{"compound": "an O vacancy near the interface of amorphous SiO2 on β-Ga2O3(010)", "system": "5.8 Å into the amorphous SiO2 from interface 1, at a site bonded to 2 Si", "method": "r²SCAN", "remark": "one site in one model; a metastable level in HSE06; includes a wider rearrangement of the stack; not converged with the cell's size; the same calculation in HSE06 missed its lab check", "transition level above valence band of β-Ga2O3 (+2/+1) [eV]": 2.30}